1. SiO₂(101) (α-cristobalite, 4.9 single silanols/nm²), loss peak (mostly the antisymmetric C-H stretch of CH3 bonded to Si) in the infrared difference spectrum (after less before, reacting groups only, field normal to the surface, 20 cm-1 line width) of the step O-SiMe3* + Al2Me6 → O-Al2Me5* + SiMe4 (earlier: SiMe3(NMe2) binds at O-H and loses NMe2 as HNMe2), in-plane cell area of 1.6 nm²: r2SCAN+rVV10 (remark: such values missed their lab check in r2SCAN+rVV10; the product may have lower forms) harmonic vibrational wavenumber ν̃ 3102 1/cm